{"compound": "Ca2Ir4ZnGe3", "space_group": "C222", "system": "Sb_Ge center (5-fold site), 1 in 9", "method": "r2SCAN meta-GGA", "D(E) averaged from about 0.4 eV below to about 0.4 eV above E_F [states/eV per atom]": 0.372}
{"compound": "neptunyl fluoride", "space_group": "R-3m", "system": "two-dimensional crystal, 1 layer", "method": "HSE12s", "E_vac − E_VBM [eV]": 10.67}